Computed values

Q: What does r²SCAN give for LaScO3 (Imma) (on the lattice of LaYO3)?
A: The shear modulus (Hill average) is 34.78 GPa, the Young's modulus (Hill average) is 91.21 GPa, the Poisson's ratio (Hill average) is 0.311, the longitudinal speed of sound in a polycrystal is 5.049 km/s and the transverse speed of sound in a polycrystal is 2.643 km/s.